In2MnZnF6 in Fm-3m, -3% uniaxial strain along [110], other dimensions held by PBEsol+U → largest local spin magnetic moment μ_spin 4.205 μB, energy difference ΔE with respect to the unstrained lattice 5.243 meV/atom, uniaxial stress (tension positive) -3.611 GPa
Cs2Rb2AgAuP2 in C2, No. 5, [010]–[100] shear strain: +3.6% by PBEsol+D3(BJ) → conduction-band effective mass 0.46 mₑ
Nb3Ru5Ni4 in Pmmm, -3% biaxial strain in the (100) plane by PET-MAD-S 1.6 (machine-learned potential) → energy difference ΔE with respect to the unstrained lattice 27.19 meV/atom, average of the two in-plane principal stresses (tension taken as positive) -11.29 GPa
AgMnS2 in P63/mmc by DFT-LDA → density of states within about 0.2 eV of the Fermi energy 0.379 states/eV per atom, spin polarization near EF -63.43 %, largest local spin magnetic moment μ_spin 1.944 μB
PtPd2In in P4/mmm by r²SCAN → θD from the mean sound velocity 263.5 K
Sc2TiN3 in P-3m1 by rSCAN → density of states within about 0.2 eV of the Fermi energy 0.226 states/eV per atom
Sc5P4S in I4/mmm, No. 139 by GGA-PBEsol → E_f -1.69 eV/atom
NaMnPO5 in P-1, No. 2 by MACE-MPA-0 (machine-learned potential) → lowest zone-center optical phonon frequency (negative if imaginary) 47.92 cm^-1
dihafnium silicide in I4/mcm, No. 140 by HSE → volume 18.7 Å³/atom
Sr2Ga2Bi in Cmmm, No. 65 by GGA-PBEsol → B0 38 GPa
MgSnS2 in P4/nmm, No. 129 by DFT-LDA → theoretical minimum direct band gap 0.850 eV
Rb2InAuH6 in I4/mmm by HSE (remark: doubtful: it includes the strain energy of another functional's geometry) → E_f 0.01 eV/atom
TiNbW2Al12 in Pmmm, No. 47 by GGA-PBEsol → E_f -0.28 eV/atom
PuGa2 in P6/mmm, +0.75% biaxial strain in the (11-20) plane by SevenNet-l3i5 (machine-learned potential) → volume 20.8 Å³/atom
Cs2LiYI6 in Fm-3m, No. 225 by WC → theoretical band gap 2.90 eV
Te2SeSO8 in Cm, No. 8, -0.8% [100] uniaxial strain by GGA-PBEsol → conduction-band effective mass 0.50 mₑ
Zr3NbCN3 in P4/mmm, No. 123 by GGA-PBEsol → lowest zone-center optical phonon frequency (negative if imaginary) 175.3 cm^-1
vanadium digermanide in I4/mmm, No. 139 by SCAN+rVV10 → E_f -0.22 eV/atom
Mn2Ni3AlS8 in R-3m, No. 166 by HSE → volume 17.6 Å³/atom
C26H16O2 in P2/c, No. 13 by rVV10 → E_f -0.13 eV/atom
ScZr2In3 in Cmmm, No. 65 by RPA@r2SCAN → E_f -0.41 eV/atom
NbW2Al6 in C222, No. 21, P = 6 GPa by GGA-PBEsol → volume 15.0 Å³/atom
Cd3MgS2Se2 in Cmmm, No. 65 by DFT-LDA → volume 20.1 Å³/atom
C38H40Cl6N6O2S2 in P-1, No. 2, P = 1 GPa by r2SCAN+D3(BJ) → harmonic mean of the directional hole effective masses 0.851 mₑ